Calculated properties

α-cristobalite SiO2(101) with 4.9 single silanols per nm², O atom (in a molecule with no bond to the surface; bonded to C; accepting 2 H bonds from O) of intact adsorbed EtCOOH, coverage 0.61 per nm² by HSE06 ΔSCF on r2SCAN+rVV10 geometries (remark: its lab check passed, but had no case like this) → EB(O 1s) (adsorbate-free surface E_vac = 0, calibrated to one experimental line) 537.97 eV, ΔEB(O 1s) relative to the substrate line 0.02 eV